Computed values

r2SCAN+rVV10 predicts that a single Zr adatom at a densely packed step edge of Al(100) (remark: this method missed its lab check on metal adatoms; one such structure, met by chance) has an atomic adsorption energy with respect to the isolated atom, once incorporated into or reconstructing the surface of -6.484 eV. ωB97M-V//r2SCAN+rVV10 predicts that the reaction Hf(CH3COO)3* + F* → Hf vacancy + HfF(CH3COO)3(g) at a top Hf atom (originally bonded to 6 F; already out on the surface, 6.3 Å from its lattice site) on fluorinated m-HfO2(-111), F areal density 18.3 × 10¹⁴ cm⁻² (rebuilt surface geometry, in-plane cell area 1.31 nm²) (remark: not checked against measurements; includes a rearrangement of the surface; the last uptake includes an O atom's return to its site; the surface has many rebuilt forms, and lower ones may exist; the surface is metastable, as it has a lower form) has an E_des of the etch product of 4.26 eV. LAK on r2SCAN geometries gives an In atom (bonded to 5 O; 3.61 Å from the defect) at an O vacancy holding two H (charge +2; as one H on metal and a hydroxyl; the missing O was bonded to 1 In, 1 Ga and 1 Zn; nearest metals Zn at 1.9 Å, Ga at 1.9 Å, In at 2.3 Å, Ga at 3.3 Å and In at 3.7 Å) in amorphous oxide with a metal composition of In:Ga:Zn = 3:2:1 (remark: such values missed their lab check, which had only other elements; a learned potential made the glass) an indium-115 quadrupolar coupling C_Q of 174 MHz. G0W0@ωB97X-D3(BJ)//ωB97X-D3(BJ) predicts that gaseous VCl3I (name: trichloroiodovanadium) (remark: not checked against measurements) has a BE of occupied level 1 (levels counted from the highest, degeneracies grouped) of 9.6 eV, a BE of occupied level 2 (levels counted from the highest, degeneracies grouped) of 10.3 eV, a BE of occupied level 3 (levels counted from the highest, degeneracies grouped) of 10.6 eV, a BE of occupied level 4 (levels counted from the highest, degeneracies grouped) of 11.8 eV, a BE of occupied level 5 (levels counted from the highest, degeneracies grouped) of 11.8 eV and a BE of occupied level 6 (levels counted from the highest, degeneracies grouped) of 12.5 eV. RPBE-D3//r2SCAN+rVV10 gives Zr(NMe2)4 adsorbed on GaN(0001), with OH on three in four of the top Ga atoms and H2O on the rest (coverage 0.95 per nm², reacted: ZrC8H26N4 (with H2 from the surface, on O)) (remark: not checked against measurements; the slab has an unscreened polarization field; the surface is metastable, as it has a lower form; other products may be lower) a reactive adsorption energy relative to the gas-phase molecule (negative = exothermic) of -2.84 eV. PBEsol ΔSCF on r2SCAN+rVV10 geometries predicts that a C atom (in C9H24N3Zr; bonded to 2 H, N and C; C-N 1.47 Å, C-C 1.52 Å) of the adsorbed product of the step Zr(NEtMe)4 → Zr(NEtMe)3* + NEtMe* on bare TiN(100) surface (adsorbate coverage of 0.86 per nm²) (remark: its lab check passed, but had no case like this; the product may have lower forms; the hole is probably overscreened in this small cell) has a binding energy of the C 1s photoemission line (zero at the Fermi level, calibrated using one measured line) of 286.69 eV. CCSD(T)//ωB97X-D3(BJ) gives the reaction of Ga(CH3)2Cl with HCl to form Ga(CH3)Cl2 and CH4 in the gas phase (remark: the same calculation in ωB97M-V missed its lab check on activation energies; its basis overbinds saddles with such heavy atoms, so the barrier is probably too low) an enthalpy barrier at 298 K with respect to the free reactants on the singlet potential energy surface of 43.4 kJ/mol. HSE06-D3(BJ)//r2SCAN+rVV10 predicts that the reaction O-Sn(tBu)(NMe2)2* + H2O → O-Sn(tBu)(NMe2)(OH)* + HNMe2 (co-reactant's ligand exchange; following O-H* + Sn(tBu)(NMe2)3 → O-Sn(tBu)(NMe2)2* + HNMe2; the grafted Sn is bonded to one O of the surface) on OH-covered bixbyite In2O3(111), bridging OH site density 3.4 per nm² (cell cross-section 1.78 nm² parallel to the surface) (remark: r2SCAN+rVV10 missed its lab check on barriers; a higher saddle may lie on the way) has an Ea (relative to the adsorbed state) of 1.23 eV, a TS energy vs. separated reactants of 0.48 eV and a reverse barrier height with respect to the products in their adsorbed state of 0.56 eV. r2SCAN-D4/SMD//B3LYP-D4 gives Si-Si oxidation in the SiH2(SiH3)-SiH3 silicon cluster model by H2O2(aq) (1 additional explicit water molecule(s), etchant 1 mol/L, stepwise oxidation) (remark: this method missed its lab check; the change with temperature is unreliable) a log10 of the pseudo-first-order Eyring rate constant per bond in s⁻¹ at 80 °C and 1 mol/L etchant of -8.2. hybrid DFT (HSE06) predicts that the Si–Mg complex (Si_{Al}–Mg_{Al}) in w-AlN (charge +1, spin 1/2, about C1 symmetry, nucleus: N with 3 Al at 1.90 to 1.91 Å and 1 Mg at 2.24 Å, with the most spin) has a smallest-magnitude principal value of the ¹⁴N hyperfine tensor of -14.4 MHz, a ¹⁴N principal hyperfine coupling constant (middle by magnitude) of -14.4 MHz, a ¹⁴N hyperfine A-tensor eigenvalue with the largest absolute value of 78.9 MHz and a core-polarization contribution to the ¹⁴N isotropic hyperfine coupling constant of -30.9 MHz. ωB97X-D3(BJ) (ωB97X-V for some structures) gives the gas-phase oxidative addition Ru(PhEt) + Cl2 → Ru(PhEt)Cl2 (PhEt: ethylbenzene) a reaction entropy change ΔS at 298 K and a pressure of 1 bar of -162.1 J/(mol K) and a zero-point energy correction to the reaction enthalpy of 12.4 kJ/mol. r2SCAN+rVV10 on rescaled r2SCAN geometries predicts that one O atom captured by the Si monovacancy in nickel silicide NiSi2 [Fm-3m] (relative to the vacancy-free host, O adjacent to 1 Si and 2 Ni, H2O as O source and H2 as by-product, pure Si as reservoir for the removed Si) (remark: not checked against measurements) has a heat of solution without zero-point correction of 1.47 eV and an energy of dissolution (r2SCAN ZPVE included) of 1.24 eV. PBEsol at r2SCAN's lattice gives the Sc–N complex (Sc_{Zr}–N_{O}) in baddeleyite (ZrO2) (net charge +4, oxygen site of coordination number 3, defect symmetry C1) (remark: the structure may be metastable in r2SCAN) an average N–O bond length (2 bonds of the defect N, 72-site supercell, single k-point) of 1.394 angstrom. optB88-vdW on rev-vdW-DF2 geometries predicts that an ordered monolayer of the alkyne C8H6 (R-C≡CH → RCC* + ½ H2, R = phenyl) on bare Pt(111) (4.28 molecules per nm², 2 per cell) (remark: this kind of calculation missed its lab check; such changes were mostly too negative; noisy by about 0.05 eV) has a ΔΦ of -2.52 eV. PBE0-D3(BJ)//ωB97X-D3(BJ) predicts that an intermediate of the gas-phase ligand exchange Mo(CH2CHCH2)Cp(CO)2 + SiH3N(CH3)2 → Mo(N(CH3)2)Cp(CO)2 + SiH3CH2CHCH2 (spin singlet, new bonds made and old ones not yet broken, off-path) (remark: not checked against measurements) has a H(298 K) − ΣH(free reactants, 298 K) of 127.4 kJ/mol. B2GP-PLYP-D3(BJ)//ωB97X-D3(BJ) gives the gas-phase dissociative electron attachment e⁻ + WCl5(thf) → WCl4(thf) + Cl⁻ (thf: tetrahydrofuran) (remark: not checked against measurements) a thermodynamic threshold energy at 0 K of -0.59 eV. RPBE on rescaled r2SCAN geometries predicts that one P atom captured by the Os monovacancy in Os-Al compound OsAl [Pm-3m] (P coordinated by 7 Os and 4 Al, one Al displaced from its site onto the Os sublattice, vacancy formation energy included, P from PH3 with H2 as by-product, removed Os referenced to elemental Os) (remark: not checked against measurements) has a heat of solution without zero-point correction of 0.56 eV and an energy of dissolution (r2SCAN ZPVE included) of 0.38 eV. PBEsol on HSE06 geometries gives the O–Ga complex (O_{C}–Ga_{Si}) in 4H-SiC (4H polytype, charge 0, spin 1/2, on the hexagonal site of Si and the quasi-cubic site of C, about C1 symmetry, nucleus: Si with 4 C at 1.88 to 1.90 Å, 2.88 Å from the atom with the most spin) an atomic spin population (Voronoi partitioning) of 0.034 electrons. r2SCAN ΔSCF gives an In atom (neighbours O at 2.05, 2.08, 2.16, 2.22 and 2.24 Å; nearest metal Ga at 3.12 Å) in a-InGaO (In:Ga = 2:1) (quenched structure 5, no defects) (remark: not checked against measurements; a learned potential made the glass) an In 3d XPS binding energy shift vs. the mean over In atoms in the defect-free film of 0.21 eV. rev-vdW-DF2 gives the band of the O-H stretch of weakly hydrogen-bonded OH bonded to Si (one mode per cell) at the reacting site before the step Ge-O-H* + Hf(NMe2)4 → Ge-O-Hf(NMe2)3* + HNMe2 (earlier: GeCl4 binds at O-H and loses Cl as HCl, then H2O replaces the grafted group's Cl with OH, releasing HCl (three times)) on α-cristobalite SiO2(101) with a single-silanol density of 4.9 nm⁻² (cell covering 1.6 square nanometres) (remark: not checked against measurements) an out-of-plane IR intensity per cell of 2.1 km/mol. RPBE//rev-vdW-DF2 gives the reaction CH2OH* → CH2* + OH* on Al/Ru-terminated RuAl(110) (remark: not checked against measurements) a reaction energy with each species adsorbed separately of -0.95 eV. HSE06 ΔSCF on r2SCAN+rVV10 geometries gives a C atom (bonded to 3 H and C; one of 5 alike) of intact adsorbed Ta(OEt)5 on hydroxylated α-Al2O3(0001) slab carrying 15.3 bridging OH groups per square nanometer of surface (adsorbate coverage of 0.73 per nm²) (remark: its lab check passed, but had no case like this) an EB(C 1s) (adsorbate-free surface E_vac = 0, calibrated to one experimental line) of 289.47 eV. DFT (r2SCAN) predicts that an O atom (bonded to 3 Ga; 3.55 Å from the defect) at interstitial H (charge +1; as a hydroxyl; nearest metals Ga at 2.4 Å, Ga at 2.4 Å, Ga at 2.5 Å, Ga at 2.9 Å and Zn at 3.1 Å) in amorphous Ga-Zn oxide (Ga:Zn = 5:1) (remark: not checked against measurements; a learned potential made the glass; without the cell's charged background, about 0.2 eV higher per unit of positive charge; with the core hole its sign may differ) has an initial-state ΔBE(O 1s) vs. the O mean in the defect-free film of -0.24 eV and an initial-state O 1s core-level shift (CLS) from the same atom's binding energy in the pristine structure of -0.03 eV. PBEsol + harmonic transition-state theory on rescaled r2SCAN geometries and vibrations gives He_{i} migration in Ir-Al compound IrAl [Pm-3m] (helium pressure of 1 bar, dilute limit assumed, ignoring compound formation) (remark: not checked against measurements; the real crystal is probably full of vacancies, unlike this ideal one) a common logarithm of the permeability coefficient in atoms per metre per second at 100 °C of -72.0, a common logarithm of the permeability coefficient in atoms per metre per second at 400 °C of -32.4 and a common logarithm of the permeability coefficient in atoms per metre per second at 800 °C of -14.0. HSE06 on r2SCAN geometries gives an O atom (bonded to 4 In; 3.43 Å from the defect) at interstitial H (charge -1; as a hydroxyl; nearest metals Zn at 2.5 Å, In at 2.6 Å, In at 2.8 Å, In at 2.9 Å and In at 3.3 Å) in amorphous oxide with a metal composition of In:Ga:Zn = 10:1:1 (remark: such values missed their lab check; a learned potential made the glass; it may ionize in a larger cell; metals trap two of the electrons, and in HSE06 such forms are almost never as stable as charge +1) a C_Q(¹⁷O) of 2.08 MHz. r2SCAN+rVV10 gives a Zn atom (in C2H5Zn; bonded to C, and to 2 O of the surface) of the adsorbed product of the step O-H* + ZnEt2 → O-ZnEt* + C2H6 on OH/H-terminated Ge(100)-(2×1) (one of each per dimer, all OH on the same side of the dimer row) (adsorbate coverage of 0.78 per nm²) (remark: the product may have lower forms) a zinc–carbon bond length of 1.93 angstrom, a closest Zn–O contact distance to the surface of 1.82 angstrom, a longest Zn–O(surf) bond length of 2.24 angstrom and a vertical offset Δz from the highest non-H atom of the pre-adsorption surface of 0.7 angstrom. DFT (r2SCAN) predicts that an O atom (bonded to 3 Ga; 3.69 Å from the defect) at an O vacancy holding one H (charge +1; as H on metal; the missing O was bonded to 3 Ga; nearest metals Ga at 1.9 Å, Ga at 1.9 Å, Ga at 2.2 Å, Ga at 3.2 Å and Ga at 3.4 Å) in amorphous Ga2O3 (remark: such values missed their lab check; a learned potential made the glass) has a C_Q(¹⁷O) of 6.78 MHz and an asymmetry parameter η of the electric field gradient tensor of 0.34. RPBE on r2SCAN geometries gives vacancy-assisted Zr migration in tantalum carbide Ta2C [P-3m1] (Ta-site species + V_Ta pair, chemical-potential range cut off by elemental precipitation or spontaneous vacancies, stability against other compounds not imposed) (remark: the same calculation in r2SCAN missed its lab check; diffusion in real samples may be far faster) an Ea for diffusion, equilibrium cv, Ta-rich of 8.27 eV and an Ea for diffusion, equilibrium cv, C-rich of 7.28 eV. harmonic transition-state theory on r2SCAN+rVV10//rev-vdW-DF2 predicts that the reaction MoH2Cp2* + H* → MoHCp2* + H2* on Mo(321) precovered with 10.8 H per nm² (1.67 nm² cell) (remark: the same calculation in rev-vdW-DF2 missed its lab check on clean surfaces' barriers; an adsorbate's ring lies on the surface, and has nearly left its metal; the barrier may be too high, as the path starts above the reactants' lowest state; may be too fast, as any rise to the separated fragments isn't counted) has a common logarithm of the rate constant of the forward reaction in s⁻¹ per site, at 200 °C and unit coverages of -12.5, a common logarithm of the rate constant of the forward reaction in s⁻¹ per site, at 300 °C and unit coverages of -8.0 and a common logarithm of the rate constant of the forward reaction in s⁻¹ per site, at 400 °C and unit coverages of -4.8. r2SCAN+rVV10 gives the reaction CH3* → CH2* + H* (decomposition of an adsorbed fragment; the group's H moves to a surface Ga atom that is two bonds from its site, and its C atom bonds to a surface Sb atom that is bonded to its site) at two bonded surface atoms (Ga-CH3 and Sb-H) on otherwise clean GaSb(110) (1.58 nm² cell) a d_H-Ga (new bond, final state) of 1.56 angstrom and a d_C-Sb (new bond, final state) of 2.18 angstrom. r2SCAN molecular dynamics predicts that the recoil ejection of Cl from the surface of chlorinated monoclinic HfO2(-111), with 2.3 terminal Cl and 6.9 bridging Cl per nm² (kick along the outward normal to the Cl atom, which has 3 Cl-Hf bonds to the surface and lies 0.47 Å below the highest atom, 1.31 nm² cell at 0 K, one trajectory after a recoil of 5.999 eV) (remark: the fragment may still share charge with the slab where its flight was stopped) has a PE gain (t = 9.34 fs) of 0.70 eV, a PE gain (t = 19.93 fs) of 1.83 eV, a PE gain (t = 32.05 fs) of 2.76 eV, a PE gain (t = 43.55 fs) of 3.32 eV, a PE gain (t = 59.26 fs) of 3.90 eV and a PE gain (t = 76.92 fs) of 4.24 eV. PBE0-D3(BJ)/SMD//B3LYP-D4 gives aqueous-phase scission of the silicon–nitrogen bond in SiF3-N(CH3)SiH3 (a molecular model for SiCN) by the F⁻ ion (3 extra explicit H2O, [etchant] = 1 M, associative pathway) (remark: this method missed its lab check) a Gibbs free energy of association of the separated reactants into the reactant complex at 25 °C of 38.4 kJ/mol, a free energy of intermediate 1 (adduct) at 25 °C with respect to the separated reactants of -14.3 kJ/mol, a Gibbs free energy change ΔG on going from the separated reactants to the second TS (Si–O bond formation) at 25 °C of 21.9 kJ/mol, a relative Gibbs energy of the adduct INT2 (25 °C, separated reactants as zero) of 17.2 kJ/mol, a Gibbs free energy of TS3 (2 H transfers) relative to the separated reactants at 25 °C of 19.1 kJ/mol and a ΔG(separated reactants → adduct IM3) at 25 °C of -42.3 kJ/mol.